HSE06 ΔSCF on r²SCAN+rVV10 geometries gives an F atom (bonded to Ta; F-Ta 1.87 Å; one of 4 alike) of intact adsorbed TaF5 on (101) face of alpha-cristobalite SiO2 carrying 4.9 hydroxyls per square nanometre as single silanols (at a coverage of 0.61/nm²) (remark: its lab check passed, but had no case like this) a core-level F 1s binding energy (from the vacuum level of the adsorbate-free surface, calibrated to one measured line) of 691.60 eV.
HSE06 ΔSCF on r²SCAN+rVV10 geometries gives an F atom (in F4Mo; bonded to Mo; accepting an H bond from O; one of 4 alike) of the adsorbed product of the step O-H* + O-MoF5* → (O)2MoF4* + HF (earlier: MoF6 binds at O-H and loses F as HF) on hydroxylated (0001) surface of α-Al2O3 with a bridging OH density of 15.3 nm⁻² (at a coverage of 0.73/nm²) (remark: its lab check passed, but had no case like this; the product may have lower forms) a core-level F 1s binding energy (from the vacuum level of the adsorbate-free surface, calibrated to one measured line) of 688.24 eV.